Simulation summary

TiCoSi (Pnma, orthorhombic), (101) surface | r2SCAN meta-GGA | surface energy γ: 2.3 J m⁻²
Y₂AlN (Cmcm, orthorhombic), (110) surface | r2SCAN meta-GGA | surface energy γ: 1.3 J m⁻²
Hf2TaO2N (Amm2), (001) surface | r2SCAN meta-GGA | surface energy γ: 2.0 J m⁻²
Rh2O3(II)-type indium(III) oxide, (211) surface | r2SCAN meta-GGA | surface energy γ: 1.4 J m⁻²